Computed values

Q: What does r²SCAN, from the optical spectrum give for Ca5La3Cu8O16 [P4/mmm, #123]?
A: The ωp,intra is 3.68 eV.